Calculated properties

When RuNi (R3̄m) (+1% biaxial strain in the (0001) plane) is calculated with WC, the calculated bandgap is 0.00 eV.